PBEsol ΔSCF on HSE06 geometries run on Al2O3 film on the As-terminated In0.5Ga0.5As(001) substrate, As atom (bonded to 2 Ga at 2.40 to 2.50 Å and 2 In at 2.64 to 2.72 Å; 3.2 Å from the defect's centre; 4.0 Å into the In0.5Ga0.5As from the interface) at O on As's site with added H (charge +2; 3.0 Å into the In0.5Ga0.5As from the interface) in a stack (remark: atoms' shifts narrowly missed their lab check; one small model of the interface; the alloy is an ordered stand-in) finished: As 3d BE shift (reference: mean line position inside defect-free In0.5Ga0.5As) = 0.43 eV, As 3d initial-state shift with respect to the average binding energy in the interior of the In0.5Ga0.5As without the defect = 0.44 eV, As 3d core-level shift due to final-state screening, measured from the interior average of the In0.5Ga0.5As with the defect absent = -0.01 eV
HSE06 ΔSCF on r2SCAN geometries run on cubic BAs (F-43m), As on B's site, charge +2, atom: As with 4 As at 2.35 Å, part of the defect (remark: such values missed their lab check) finished: EB(As 3d) − EB(As 3d, perfect crystal) = 1.81 eV
HSE06 ΔSCF on r2SCAN geometries run on As1 Ga1, O_{As}–H_{i} pair, charge +2, atom: As with 4 Ga at 2.40 to 2.51 Å, 3.0 Å from the defect (remark: such values missed their lab check; one k-point can split like atoms by about 0.3 eV) finished: EB(As 3d) − EB(As 3d, perfect crystal) = 0.64 eV
r2SCAN ΔSCF run on CuAu-I ordered InGaAs2 (P-4m2), Si on In's site, In and Ga in alternate (001) planes (the real alloy is mostly random), charge +1, atom: As with 1 Si at 2.41 Å, 2 Ga at 2.55 Å and 1 In at 2.67 Å, 2.4 Å from the defect (remark: such values missed their lab check; one k-point can split like atoms by about 0.3 eV) finished: EB(As 3d) − EB(As 3d, perfect crystal) = 0.61 eV, initial-state contribution to the As 3d core-level shift relative to the perfect crystal = 0.61 eV, final-state term of the As 3d CLS (referenced to the defect-free bulk) = 0.00 eV
PBEsol ΔSCF on r2SCAN geometries run on Si, As_{Si}–N_{Si} pair, charge 0, atom: As with 3 Si at 2.38 Å, part of the defect (remark: such values missed their lab check; one k-point can split like atoms by about 0.3 eV) finished: As 3d core-level binding energy shift relative to substitutional As on the Si site in charge state +1 = -1.20 eV
PBEsol ΔSCF on r2SCAN geometries run on low quartz (SiO2), As_{Si}–C_{O} pair, charge -1, atom: As with 1 C at 1.79 Å and 2 O at 1.85 to 1.89 Å, part of the defect (remark: such values missed their lab check) finished: As 3d core-level binding energy shift relative to substitutional As on the Si site in charge state +1 = -5.97 eV
PBEsol ΔSCF on r2SCAN geometries run on diamond-cubic Ge (Fd-3m), As on Ge's site next to interstitial H, at the measured lattice, charge 0, atom: As with 4 Ge at 2.47 to 3.05 Å, part of the defect (remark: such values missed their lab check; one k-point can split like atoms by about 0.3 eV; less sure, as charge may have moved towards the hole) finished: As 3d core-level binding energy shift relative to substitutional As on the Ge site in charge state +1 = -0.79 eV